The reaction H2S(g) → S(surface) + H2(g) on initially bare Mo(110), after adsorbing 10.7 S per nm² (0.84 nm² cell) was studied in r2SCAN+rVV10 (remark: this method missed its lab check), where its avg. reaction energy, zero to current coverage equals -2.41 eV. The reaction H2O(g) → O(surface) + H2(g) on O-covered W(110) at a coverage of 3.5 O atoms/nm², starting from the clean surface (in-plane supercell area: 0.85 nm2) was studied in rev-vdW-DF2//r2SCAN+rVV10 (remark: r2SCAN+rVV10 missed its lab check), where its avg. reaction energy, zero to current coverage equals -1.97 eV. The reaction O(surface) + 2 HBr(g) → 2 Br(surface) + H2O(g) on m-HfO$_{2}$($\bar{1}$11), clean before modification, with 6.9 O nm⁻² converted to 2 Br each (in-plane supercell area: 1.31 nm2) was studied in RPA@PBEsol//r2SCAN+rVV10 (remark: not checked against measurements; a rebuilt layer, which a real surface needn't reach), where its avg. reaction energy, zero to current coverage equals -0.49 eV. Within rev-vdW-DF2//r2SCAN+rVV10, the reaction O(g) → O(surface) on O-covered Al(111) at a coverage of 10.9 O atoms/nm², starting from the clean surface (in-plane supercell area: 0.83 nm2) (remark: r2SCAN+rVV10 missed its lab check) is found to have an avg. reaction energy, zero to current coverage of -7.84 eV. The reaction HF(g) → HF(surface, split or whole) on HF-modified hydroxylated α-quartz SiO$_{2}$(0001), starting from 9.7 geminal silanols per nm² and adsorbing 2.8 HF per nm² (in-plane supercell area: 1.44 nm2) was studied in (RPA+rSE)@PBEsol//r2SCAN+rVV10 (remark: not checked against measurements), where its avg. reaction energy, zero to current coverage equals -0.74 eV. The reaction H(surface) + HCl(g) → Cl(surface) + H2(g) on Si(100)-(2×1):H (one H on each dimer atom) with 6.8 H per nm² replaced by Cl (in-plane supercell area: 1.18 nm2) was studied in RPBE//r2SCAN+rVV10 (remark: r2SCAN+rVV10 missed its lab check on metals), where its avg. reaction energy, zero to current coverage equals -0.57 eV and its average reaction energy from 5.1 per nm² to this coverage equals -0.50 eV. Within rev-vdW-DF2//r2SCAN+rVV10, the reaction H2O(g) → O(surface) + H2(g) on Si$_{0.5}$Ge$_{0.5}$(100) with 6.5 O atoms per nm² adsorbed onto its 2×1 phase of doubly Cl-occupied dimers (one Cl on each atom) (in-plane supercell area: 1.23 nm2) (remark: r2SCAN+rVV10 missed its lab check on metals; a rebuilt layer, which a real surface needn't reach; one random arrangement of the alloy) is found to have an avg. reaction energy, zero to current coverage of -1.31 eV. The reaction HCl(g) → Cl(surface) + 1/2 H2(g) on initially bare Ge(100), with buckled dimers (p(2×2)), after adsorbing 3.1 Cl per nm² (1.28 nm² cell) was studied in r2SCAN+rVV10 (remark: this method missed its lab check on metals), where its avg. reaction energy, zero to current coverage equals -1.30 eV. The reaction 2 N(surface) + 3/2 O2(g) → 3 O(surface) + N2(g) on (10$\bar{1}$0)-oriented β-Si$_{3}$N$_{4}$ whose initially bare surface has lost 2 N and gained 3 O at each of 6.0 sites per nm² (in-plane supercell area: 1.32 nm2) was studied in HSE06//r2SCAN+rVV10 (remark: not checked against measurements; the slab may be too thin), where its avg. reaction energy, zero to current coverage equals -10.81 eV. Within rev-vdW-DF2//r2SCAN+rVV10, the reaction I(g) → I(surface) on I-covered Ir(111) at a coverage of 1.3 I atoms/nm², starting from the clean surface (in-plane supercell area: 0.76 nm2) (remark: r2SCAN+rVV10 missed its lab check) is found to have an avg. reaction energy, zero to current coverage of -3.10 eV. The reaction F(g) → F(surface) on AlN(10$\bar{1}$0) + 6.5 F/nm² (adsorbed on the bare surface) (in-plane supercell area: 0.93 nm2) was studied in r2SCAN+rVV10 (remark: not checked against measurements; a rebuilt layer, which a real surface needn't reach), where its avg. reaction energy, zero to current coverage equals -5.27 eV. Within r2SCAN+rVV10, the reaction 1/2 N2(g) → N(surface) on initially bare Cu(111), after adsorbing 13.7 N per nm² (0.66 nm² cell) (remark: this method missed its lab check; a rebuilt layer, which a real surface needn't reach) is found to have an avg. reaction energy, zero to current coverage of 0.97 eV and an average reaction energy from 9.1 per nm² to this coverage of 1.26 eV. Within RPBE//r2SCAN+rVV10, the reaction 1/2 Cl2(g) → Cl(surface) on monolayer MoS2, after adsorbing 8.6 Cl per nm² (1.40 nm² cell) (remark: not checked against measurements; a rebuilt layer, which a real surface needn't reach) is found to have an avg. reaction energy, zero to current coverage of 0.37 eV and an average reaction energy from 2.9 per nm² to this coverage of 0.17 eV. Within HSE06//r2SCAN+rVV10, the reaction O(surface) + Br2(g) → 2 Br(surface) + 1/2 O2(g) on initially bare anatase TiO2(101), after replacing 3.4 O per nm² by 2 Br each (1.16 nm² cell) (remark: not checked against measurements) is found to have an avg. reaction energy, zero to current coverage of 1.03 eV. Within r2SCAN+rVV10, the reaction OH(surface) + HF(g) → F(surface) + H2O(g) on hydroxylated α-Al2O3(0001), with 15.3 bridging OH per nm², after replacing 15.3 OH per nm² by F (1.37 nm² cell) (remark: not checked against measurements) is found to have an avg. reaction energy, zero to current coverage of -0.47 eV and an average reaction energy from 10.2 per nm² to this coverage of -0.30 eV. The reaction HBr(g) → Br(surface) + 1/2 H2(g) on Br-covered Ag(100) at a coverage of 0.8 Br atoms/nm², starting from the clean surface (in-plane supercell area: 1.33 nm2) was studied in RPBE//r2SCAN+rVV10 (remark: r2SCAN+rVV10 missed its lab check), where its avg. reaction energy, zero to current coverage equals -0.81 eV.